Computed values

rev-vdW-DF2 gives WSnS4 in Cm a formation enthalpy of -0.44 eV/atom.
PBEsol gives Mg3ZnSeS2Te in C2, monoclinic a hole effective mass mh* harmonically averaged over directions of 0.613 m0 and an energy relative to the Pmm2 ordering with 57% unlike pairs of -2.680 meV/atom.
r2SCAN gives Ni7GeAs2 in I4/mmm an a of 3.614 angstrom, a c-axis length of 18.89 angstrom, a density of 8.528 g/cm³ and a mean distance to the closest neighbouring atom of 2.375 angstrom.
PBEsol gives Li3NbO4 in P2/c an electron band mass of 1.61 m0.